Simulation summary

Compound; Symmetry; Functional; Remark; ΔH_f [eV/atom]; observed
TiVGe2; R-3m; PET-MAD-S 1.6 (machine-learned potential); -; -0.24; -
tetragonal Sn2KBr5; I4/mcm; SCAN; doubtful: it includes the strain energy of another functional's geometry; -1.23; -
rhombohedral barium titanium oxide; -; RPBE; -; -2.94; BaTiO3 (P4mm): formation enthalpy = -1659.8 kJ/mol (298 K)
tetragonal HfGeSi2O8; I-4m2; revPBE; doubtful: it includes the strain energy of another functional's geometry; -2.27; -
TaMo3Te8; P-6m2; SCAN; doubtful: it includes the strain energy of another functional's geometry; -0.28; -
tetragonal AlNiCoRe; P4mm; DFT-PBEsol; -; -0.29; -
orthorhombic SnHfSi2O8; Immm; revTPSS; doubtful: it includes the strain energy of another functional's geometry; -2.54; -
Hf2ZrTiO8; Pmm2; AM05; doubtful: it includes the strain energy of another functional's geometry; -3.46; -
trigonal WTiCN; P3m1; DFT-PBEsol; doubtful: it includes the strain energy of another functional's geometry; -0.59; -
trigonal ReSnS3Se; P3m1; DFT-PBE; doubtful: it includes the strain energy of another functional's geometry; -0.04; -
trigonal Ge2S3Se; P3m1; PBE+D3(BJ); -; -0.28; -
cubic SnAuMgLi; F-43m; r²SCAN+rVV10; doubtful: it includes the strain energy of another functional's geometry; -0.44; -
K4SnO4; P-43m; DFT-PBEsol; -; -1.36; -
CdZnO2; P-4m2; DFT-r2SCAN; -; -1.37; -
AlGa5N6; P3m1; DFT-r2SCAN; -; -0.78; -
orthorhombic Bi2Y; Cmce; LAK; doubtful: it includes the strain energy of another functional's geometry; -0.39; -
rhombohedral Ag2AlBZrO6; R3m; RPBE; -; -1.81; -
trigonal SnZrHfTe6; P3m1; LAK; doubtful: it includes the strain energy of another functional's geometry; -0.59; -
tetragonal CdGeS2; I4/mcm; PET-MAD-S 1.6 (machine-learned potential); doubtful: it relaxed to a cell whose proportions differ from the given one's by over 8%; -0.16; -
TiSi2O6; C222; DFT-PBE; -; -2.87; -
monoclinic GaInSb2; Cm; DFT-PBEsol; -; -0.01; -
YScAlN3; I4mm; DFT-PBEsol; -; -1.55; -
monoclinic Nb2TiHfN4; P2/m; PET-OMat-S (machine-learned potential); -; -1.38; -
kappa-AlCo3C; -; DFT-r2SCAN; -; -0.12; -